Simulation summary

r²SCAN predicts that the (101) face of tantalum trialuminide (TaAl3) [I4/mmm, tetragonal] (relaxed 1×1 D0_22 slab (17.5 Å thick, Al-terminated both sides, cut at a 0.87 Å layer gap), one face, topmost Al atom) (remark: r2SCAN probably overstates the clean faces' magnetism) has a shortest Al-Al distance (the lower of its 2 distinct values) of 2.644 Å, a shortest Al-Al distance (the higher of its 2 distinct values) of 2.712 Å, an atomic magnetic moment (the lower of its 2 distinct values) of 0.02 μB and an atomic magnetic moment (the higher of its 2 distinct values) of 0.09 μB.